C2/c Li3TaO4(001) on R-3m CuCrO2(1-102)
functional: r2SCAN+rVV10
work per unit area to separate the interface into two free surfaces: 1.80 J/m2
shortest film–substrate distance: 1.90 Å
interfacial dipole shift: -0.25 eV

Hf(0001) on LaScO3(001) (orthorhombic perovskite structure)
functional: r2SCAN+rVV10
remark: this method failed a lab check: a work of adhesion's change between two substrates
reversible work per unit area to separate the interface into two free surfaces: 2.30 J/m2
work of adhesion (lesser of the work of separation and twice the metal surface energy): 2.30 J/m2
contact angle (CA): 87 degrees

RbDyO2(10-14) (R-3m)/GaP(110) (F-43m) interface
functional: r2SCAN+rVV10
work per unit area to separate the interface into two free surfaces: 0.63 J/m2
shortest film–substrate distance: 1.84 Å
interfacial dipole shift: -2.05 eV

PbTiO3(100) (Pm-3m)/LiBr(100) (Fm-3m) interface
functional: r2SCAN+rVV10
work per unit area to separate the interface into two free surfaces: 0.81 J/m2
shortest film–substrate distance: 2.19 Å
interfacial dipole shift: -1.46 eV

BN(100) (F-43m)/CsPbBr3(010) (Pnma) interface
functional: r2SCAN+rVV10
work per unit area to separate the interface into two free surfaces: 0.55 J/m2
shortest film–substrate distance: 2.13 Å
interfacial dipole shift: -0.03 eV

Ta5Si3(211) (I4/mcm)/TaP(103) (I41md) interface
functional: r2SCAN+rVV10
work per unit area to separate the interface into two free surfaces: 3.40 J/m2
shortest film–substrate distance: 2.29 Å
Φ(Ta5Si3) − Φ(TaP): -0.51 eV

YbIn(110) (Pm-3m)/Mo2B(101) (I4/mcm) interface
functional: r2SCAN+rVV10
work per unit area to separate the interface into two free surfaces: 3.06 J/m2
shortest film–substrate distance: 2.60 Å
Φ(YbIn) − Φ(Mo2B): -0.36 eV

TaS2(0001) (P63/mmc)/InGaZnO4(11-20) (R3m) interface
functional: r2SCAN+rVV10
remark: this method failed a lab check: work of separation
work per unit area to separate the interface into two free surfaces: 0.41 J/m2